rhombohedral HfNbMo$_{3}$ (R3m), with the lattice vectors of TaNbMo$_{3}$
functional: HSE06
theoretical band gap: 0.00 eV

monoclinic Ba$_{3}$In$_{2}$As$_{2}$P$_{2}$ (C2)
functional: HLE17
theoretical band gap: 1.48 eV